r2SCAN+rVV10 gives the reaction [C2H3O2]* + HfI4 → I* + [C2H3O2]HfI3 at a full inhibitor layer of acetic acid (bound by AcOH + OH* → C2H3O2* + H2O; 3.4 per nm²) on a-SiO2 (4.1 OH/nm²) (1.45 nm² cell) (remark: one patch of a glass that a learned potential made; the slab has a lower form) a reacting Hf-O distance at the transition state of 2.41 Å, a reacting I-Si distance at the transition state of 2.68 Å, a reacting Hf-I distance at the transition state of 3.03 Å and a reacting O-Si distance at the transition state of 2.18 Å.

r2SCAN+rVV10 gives the reaction [C7H5O]* + HfCp(NMe2)3 → NMe2* + [C7H5O]Hf(C5H5)(NMe2)2* (HfCp(NMe2)3 = (cyclopentadienyl)tris(dimethylamido)hafnium) at a full inhibitor layer of benzaldehyde (bound by benzaldehyde → C7H5O* + ½ H2; 2.0 per nm²) on clean tungsten (110) surface (1.48 nm² cell) a reacting Hf-O distance at the transition state of 2.41 Å, a reacting Hf-N distance at the transition state of 2.41 Å and a reacting N-W distance at the transition state of 2.71 Å.

r2SCAN+rVV10 predicts that the reaction [C5H13O2Si]* + HfCl4 → Cl* + [C5H13O2Si]HfCl3* at a full inhibitor layer of trimethoxy(propyl)silane (bound by Si(nPr)(OMe)3 + H* → SiC5H13O2* + CH4O; 2.3 per nm²), less one molecule per cell, on m-ZrO2(-111) hydroxylated with 4.5 bridging OH nm⁻² (1.33 nm² cell) has a reacting Hf-O distance at the transition state of 2.78 Å, a reacting Cl-Zr distance at the transition state of 3.75 Å and a reacting Hf-Cl distance at the transition state of 2.43 Å.

r2SCAN+rVV10 gives the reaction [C4H7O2]* + HfCl4 → Cl* + [C4H7O2]HfCl3 at a full inhibitor layer of butanoic acid (bound by nPrCOOH + NH2* → C4H7O2* + NH3; 4.3 per nm²), less one molecule per cell, on a-Si3N4 with 4.3 NH2/nm² and 4.3 NH/nm² (1.16 nm² cell) (remark: an unconfirmed saddle; one patch of a glass that a learned potential made; the slab has a lower form) a reacting Hf-O distance at the transition state of 2.30 Å, a reacting Cl-Si distance at the transition state of 2.73 Å, a reacting Hf-Cl distance at the transition state of 2.45 Å and a reacting O-Si distance at the transition state of 2.17 Å.

r2SCAN+rVV10 gives the reaction HfCl4 → HfCl3* + Cl* at a full inhibitor layer of aniline (bound by aniline + OH* → C6H6N* + H2O; 4.2 per nm²), less one molecule per cell, on Cu2O(100) with bridging OH at an areal density of 5.6/nm², standing in for copper's native oxide (1.43 nm² cell) a reacting Hf-O distance at the transition state of 2.00 Å, a reacting Cl-Cu distance at the transition state of 2.45 Å, a reacting Hf-Cl distance at the transition state of 2.63 Å and a reacting O-Cu distance at the transition state of 2.24 Å.

r2SCAN+rVV10 predicts that the reaction [C11H19O2]* + HfCl4 → Cl* + [C11H19O2]HfCl3* at a full inhibitor layer of 2,2,6,6-tetramethyl-3,5-heptanedione (enol) (bound by Hthd + OH* → C11H19O2* + H2O; 1.7 per nm²) on a-HfO2 (6.7 OH/nm²) (1.19 nm² cell) (remark: an unconfirmed saddle; one patch of a glass that a learned potential made) has a reacting Hf-O distance at the transition state (shorter of two) of 2.36 Å, a max of the two reacting Hf-O distances at the TS of 2.43 Å, a reacting Cl-Hf distance at the transition state (shorter of two) of 2.43 Å and a max of the two reacting Cl-Hf distances at the TS of 3.63 Å.

r2SCAN+rVV10 predicts that the reaction [C2H3O2]* + Hf(MeCp)2Me(OMe) → Me* + [C2H3O2]Hf(MeCp)2(OMe)* (Hf(MeCp)2Me(OMe) = methoxo(methyl)bis(methylcyclopentadienyl)hafnium) at a full inhibitor layer of acetic acid (bound by AcOH → C2H3O2* + ½ H2; 7.6 per nm²), less one molecule per cell, on bare Ru(0001) (1.57 nm² cell) (remark: an unconfirmed saddle) has a reacting Hf-O distance at the transition state of 2.22 Å, a reacting Hf-C distance at the transition state of 2.71 Å and a reacting C-Ru distance at the transition state of 3.07 Å.